First-principles data

According to a mean-field microkinetic model on optB88-vdW//rev-vdW-DF2 (worse than guessing on published processes), the Ni-terminated Ni2Si(100) surface (δ phase, cell edges b < a < c) exposed in turn to Ni(CO)4, SiH4 and H2 during thermal ALD of Ni2Si (doses: 10 Pa for 2 s then 100 Pa for 10 s then 100 Pa for 10 s, with 5 s purges) (remark: this model missed its lab check; growth from the precursor alone may be false; the model has no sink for the precursor's carbon, so any that stays limits growth; saturation is unsure, as dense layers rebuild the surface; unlimited, CVD-like growth from an endless supply of gas, off the film's composition, with solid C favoured) has a net areal density of Ni atoms added per cycle at 100 °C of 6400 atoms/nm², a net areal density of Si atoms added per cycle at 100 °C of 13000 atoms/nm², a net areal density of Ni atoms added per cycle at 200 °C of 150000 atoms/nm², a net areal density of Si atoms added per cycle at 200 °C of 300000 atoms/nm², a net areal density of Ni atoms added per cycle at 300 °C of 170000 atoms/nm² and a net areal density of Si atoms added per cycle at 300 °C of 340000 atoms/nm². According to a mean-field microkinetic model on rev-vdW-DF2 (worse than guessing on published processes), thermal ALD of NiSi2 on Si-terminated NiSi2(111) from Ni(iPr-dad)2, then SiCl4, then H2 (doses: 10 Pa for 2 s then 100 Pa for 10 s then 100 Pa for 10 s, with 5 s purges, iPr-dad: 1,4-diisopropyl-1,4-diazabutadiene) (remark: this model missed its lab check; growth from the precursor alone may be false; the model has no sink for the precursor's carbon, so any that stays limits growth; unlimited, CVD-like growth from an endless supply of gas, off the film's composition, with solid C favoured) has a net areal density of Ni atoms added per cycle at 400 °C of 0.82 atoms/nm² and a net areal density of Si atoms added per cycle at 400 °C of 0.73 atoms/nm². According to a mean-field microkinetic model on rev-vdW-DF2 (worse than guessing on published processes), thermal ALD of NiSi on Ni/Si-terminated NiSi(111) from NiCp2, then SiH4 (doses: 10 Pa for 2 s then 100 Pa for 10 s, with 5 s purges) (remark: this model missed its lab check; the model has no sink for the precursor's carbon, so any that stays limits growth; no growth of NiSi, with solid SiC favoured; that may be false, as this functional puts deposition too far uphill) has a net areal density of Ni atoms added per cycle at 300 °C of 0.00 atoms/nm², a net areal density of Si atoms added per cycle at 300 °C of 0.00 atoms/nm², a net areal density of Ni atoms added per cycle at 400 °C of 0.00 atoms/nm² and a net areal density of Si atoms added per cycle at 400 °C of 0.00 atoms/nm².